At the PBEsol on HSE06 geometries level, Fe_{Zr} in monoclinic ZrO2 (charge +2, spin 3, about C1 symmetry, nucleus: Zr with 7 O at 2.04 to 2.28 Å, 3.13 Å from the atom with the most spin) (remark: not checked against measurements; not a gapped ground state in this method) shows a ⁹¹Zr quadrupole coupling constant CQ of -21.7 MHz.